Computed values

clean W(110) surface, reaction SiH3(NiPr2) → SiH2(NiPr2)* + H* (SiH3(NiPr2) = (diisopropylamino)silane) at a full inhibitor layer of (dimethylamino)trimethylsilane (bound by SiMe3(NMe2) → SiC5H14N* + ½ H2; 2.0 per nm²), less one molecule per cell,, 1.48 nm² surface unit cell
functional: r²SCAN+rVV10
reacting Si-H distance at the transition state: 1.97 Å
reacting Si-W distance at the transition state: 2.49 Å
reacting H-W distance at the transition state: 1.78 Å

bare Ru(0001), reaction SiH2(NEt2)2 → SiH(NEt2)2* + H* (SiH2(NEt2)2 = bis(diethylamino)silane) at a full inhibitor layer of aniline (bound by aniline → C6H6N* + ½ H2; 1.9 per nm²), 1.57 nm² cell
functional: r²SCAN+rVV10
reacting Si-H distance at the transition state: 2.16 Å
reacting Si-Ru distance at the transition state: 2.34 Å
reacting H-Ru distance at the transition state: 1.63 Å

clean Mo(110) surface, reaction SiH2(NEt2)2 → SiH(NEt2)2* + H* (SiH2(NEt2)2 = bis(diethylamino)silane) at a full inhibitor layer of aniline (bound by aniline → C6H6N* + ½ H2; 2.6 per nm²), 1.54 nm² surface unit cell
functional: r²SCAN+rVV10
reacting Si-H distance at the transition state: 2.25 Å
reacting H-Mo distance at the transition state: 2.27 Å